At the r²SCAN+U+rVV10 level, Cs₂CuNiCl₆ in I4/mmm shows an electron density of states mass of 9.7 m_e, an effective density of conduction states at 300 K of 7.6e+20 per cm³, a distance to the next conduction band of its spin of 1.17 eV, a hole mass of 0.91 m_e, a hole density of states mass of 3.0 m_e and an effective density of valence states at 300 K of 1.3e+20 per cm³.